First-principles data

* low-density a-InGaZnO4 model with ρ = 5.53 g·cm⁻³, In atom (bonded to 5 O; to 6 O without the defect; 2.57 Å from the defect) at an O vacancy holding two H (charge +2; as one H on metal and a hydroxyl; the missing O was bonded to 4 In; nearest metals In at 2.3 Å, In at 2.3 Å, In at 2.3 Å, In at 2.6 Å and Ga at 3.6 Å): r2SCAN (remark: not checked against measurements; a learned potential made the glass; without the cell's charged background, about 0.2 eV higher per unit of positive charge; with the core hole its sign may differ) initial-state In 1s core-level binding energy shift relative to the In average in the defect-free film 0.59 eV, initial-state indium 1s core-electron binding energy minus that of the same atom without the defect 0.20 eV